First-principles data

Mn(BF4)F2 in P21 / r²SCAN+U+rVV10 / density 3.17 g/cm^3 / signed distance to the hull of all other phases (positive above) 40 meV atom⁻¹
thallium iron chromium oxide TlFeCrO5 in Ima2 / r²SCAN+U / density 4.68 g/cm^3 / signed distance to the hull of all other phases (positive above) 92 meV atom⁻¹